{"compound": "Al2Cd3O6", "space_group": "I4/mmm, No. 139", "system": "at 6 GPa", "method": "vdW-DF3-opt2", "N(E) within ~0.4 eV of E_F [states/eV per atom]": 0.047}
{"compound": "Al4NiCuRh6", "space_group": "I4/mmm, No. 139", "system": "(100)-plane biaxial strain: -2.25%, cell clamped out of plane", "method": "DFT (PBEsol)", "N(E) within ~0.4 eV of E_F [states/eV per atom]": 0.674, "spin polarisation near the Fermi level [%]": -24.07, "largest local magnetic moment (spin contribution) [μB]": 0.862, "strain energy per atom [meV per atom]": 22.55, "⟨σ_∥⟩ (tension positive) [GPa]": -13.24}
{"compound": "Mo2W2GeSi7", "space_group": "P4mm, No. 99", "method": "HSEsol", "N(E) within ~0.4 eV of E_F [states/eV per atom]": 0.058}
{"compound": "TiHf2Ba3P6", "space_group": "C2/m, No. 12", "method": "DFT (LDA)", "N(E) within ~0.4 eV of E_F [states/eV per atom]": 0.281}